GGA-PBEsol run on KGeI3 (Pm-3m) (remark: doubtful: the gap is so narrow that the bands may be inverted) finished: hole effective mass (harmonic mean over directions) = 0.020 m_e
r2SCAN+rVV10 run on MgPbO2 (P4mm) (remark: doubtful) finished: hole effective mass (harmonic mean over directions) = 1.191 m_e
GGA-PBEsol run on AlBN2 (P-4m2), (100) plane strained biaxially by -1% (remark: doubtful) finished: hole effective mass (harmonic mean over directions) = 0.731 m_e
GGA-PBEsol run on ZrP2S6 (Fdd2), +2.4% biaxial strain in the (100) plane, other dimensions held finished: hole effective mass (harmonic mean over directions) = 1.462 m_e, strain energy per atom = 3.873 meV atom⁻¹, half-trace of the in-plane stress tensor (compression negative) = 1.007 GPa
vdW-DF2 run on Mo4S5Se3 (Cm), (100) plane strained biaxially by -3.6% finished: hole effective mass (harmonic mean over directions) = 1.241 m_e, strain energy per atom = 36.66 meV atom⁻¹, half-trace of the in-plane stress tensor (compression negative) = -7.964 GPa
revPBE+D3(BJ) run on alpha-NaOH (Cmcm), -0.5% strain applied along the [100] axis (remark: doubtful) finished: hole effective mass (harmonic mean over directions) = 1.551 m_e
GGA-PBEsol run on GeSiO4 (P312) finished: hole effective mass (harmonic mean over directions) = 2.093 m_e
LDA run on TiO2 (Fm-3m), on the lattice of ZrO2 finished: hole effective mass (harmonic mean over directions) = 0.571 m_e; vs expt.: unstrained TiO2 (anatase, I41/amd): hole mass 0.8 m_e (298 K)
GLLB-SC run on ZrPtGe (F-43m) finished: hole effective mass (harmonic mean over directions) = 0.374 m_e
GGA-PBE run on MgZn3O4 (R3m), (10-10) plane strained biaxially by -1% finished: hole effective mass (harmonic mean over directions) = 0.583 m_e, strain energy per atom = 1.553 meV atom⁻¹, half-trace of the in-plane stress tensor (compression negative) = -1.861 GPa
r2SCAN+rVV10 run on LaBiAl2O6 (Imm2) finished: hole effective mass (harmonic mean over directions) = 1.394 m_e
GGA-PBE run on Mg2CdZnO4 (Pm), (001) plane strained biaxially by -1.6% (remark: doubtful) finished: hole effective mass (harmonic mean over directions) = 0.850 m_e
optB88-vdW run on W2Mo2SeTe7 (P3m1), (0001) plane strained biaxially by -1% (remark: doubtful) finished: hole effective mass (harmonic mean over directions) = 0.685 m_e
GGA-PBE run on PbAl2HfO6 (P4/mmm), pressure: 6 GPa (remark: doubtful) finished: hole effective mass (harmonic mean over directions) = 0.475 m_e
rev-vdW-DF2 run on MoSeTe (P-3m1), (0001) biaxial strain, ε∥ = +2.4%, ε⊥ = 0 finished: hole effective mass (harmonic mean over directions) = 0.997 m_e, strain energy per atom = 13.83 meV atom⁻¹, half-trace of the in-plane stress tensor (compression negative) = 3.978 GPa
GGA-PBE run on Ca2ZrTiO6 (P4/mmm) (remark: doubtful) finished: hole effective mass (harmonic mean over directions) = 1.332 m_e
revTPSS run on WMoO6 (P4/mmm) (remark: doubtful: the gap is so narrow that the bands may be inverted) finished: hole effective mass (harmonic mean over directions) = 1.694 m_e
r2SCAN+D3(BJ) run on HfPtSe4 (P2/m) finished: hole effective mass (harmonic mean over directions) = 0.380 m_e
GGA-PBE run on Cd2AgBiO4 (Pmc2_1) finished: hole effective mass (harmonic mean over directions) = 2.530 m_e
GGA-PBE run on 3R-MoSSe, (0001) plane strained biaxially by +2% finished: hole effective mass (harmonic mean over directions) = 0.669 m_e
LDA run on AlB5N6 (Amm2), pressure: 1.5 GPa (remark: doubtful) finished: hole effective mass (harmonic mean over directions) = 1.150 m_e
GGA-PBE run on Ti2SiGeN4O2 (P1), +1% biaxial strain in the (001) plane, other dimensions held finished: hole effective mass (harmonic mean over directions) = 1.747 m_e
GGA-PBEsol run on AgBF4 (Cmcm), fixed NaBF4 cell (remark: doubtful) finished: hole effective mass (harmonic mean over directions) = 5.325 m_e
mBJ run on LiCu7O4 (C2/m) (remark: doubtful) finished: hole effective mass (harmonic mean over directions) = 0.678 m_e
GGA-PBEsol run on Zn10SSe8Te (Cm), (001) plane strained biaxially by -1% (remark: doubtful) finished: hole effective mass (harmonic mean over directions) = 0.265 m_e
GGA-PBEsol run on Ba2ZrTiO6 (P4/mmm), (110) plane strained biaxially by +2% finished: hole effective mass (harmonic mean over directions) = 1.328 m_e, strain energy per atom = 10.87 meV atom⁻¹, half-trace of the in-plane stress tensor (compression negative) = 6.443 GPa
PBE+D3(BJ) run on SeS2 (C2), pressure: 2 GPa (remark: doubtful) finished: hole effective mass (harmonic mean over directions) = 0.411 m_e
LDA run on B3N2P (Imm2) (remark: doubtful) finished: hole effective mass (harmonic mean over directions) = 0.324 m_e
PBE+D3 run on Al2AsSb (P-4m2) finished: hole effective mass (harmonic mean over directions) = 0.195 m_e
r²SCAN run on MnGa2O4 (Fd-3m) (remark: doubtful) finished: hole effective mass (harmonic mean over directions) = 3.515 m_e
GGA-PBE run on KBiHf2O6 (I-42m) finished: hole effective mass (harmonic mean over directions) = 1.496 m_e
GGA-PBE run on LiAg2SbI6 (P4/m) (remark: doubtful: the gap is so narrow that the bands may be inverted) finished: hole effective mass (harmonic mean over directions) = 0.050 m_e